Simulation summary

1. dried amorphous SiO2, with strained, exposed Si and 1.4 free OH per nm², surface O atom (bonded to 2 Si, and to Zr of the adsorbate; 1.4 Å below the adsorbate-free surface's top heavy atom) beside reacted Zr(NEtMe)4 (split into C9H24N3Zr (on O and Si) and C3H8N (on Si)), coverage 0.69 per nm²: PBEsol ΔSCF on r²SCAN+rVV10 geometries (remark: its lab check passed, but had no case like this; one small patch, and a learned potential made the glass; the surface is metastable, as it has a lower form; other products may be lower) core-level O 1s binding energy (from the vacuum level of the adsorbate-free surface, calibrated to one measured line) 537.77 eV, core-level O 1s binding-energy shift (relative to the substrate's own line) -0.41 eV